Mo(110) surface covered by half a monolayer of oxygen on triply coordinated sites in a (2×1) pattern, MoOCl4 adsorbed, slab cell with a surface area of 1.12 nm² / r2SCAN+rVV10 (remark: a lower, reacted state exists; a structure isn't fully relaxed; includes a rearrangement of the surface) / smallest adsorbate–substrate Mo–Mo separation: 2.77 Å / shortest O–Mo distance between the molecule and the surface (O in the molecule, Mo in the surface): 2.07 Å / shortest Cl–Mo distance between the molecule and the surface (Cl in the molecule, Mo in the surface): 2.47 Å / maximum Mo-Cl bond strain in the molecule on adsorption: 17 % / adsorbate net charge from Bader analysis: -1.44 e